F segregated at the Σ9 (114)[11̄0] symmetric tilt grain boundary in fcc Ir, 1 solute atom per 1.25 nm² by r2SCAN (remark: not checked against measurements; the parted cell's thin grains changed as it relaxed) → ΔE_seg,FS from substitutional bulk Ir, solute in as-cleaved position, negative if bound -2.88 eV